First-principles data

crystal & space group & theory & remark & enthalpy of mixing ΔH$_{mix}$ from the R$\bar{3}$ end members TiAlBr$_6$ and TiAlCl$_6$ [meV per atom] \\
\hline
TiAlBrCl$_5$ & P1, #1 & GGA-PBEsol & doubtful: the cells may differ in a second way, such as a distortion that only some of them made, so their differences needn't come from the stated change & 6.119 \\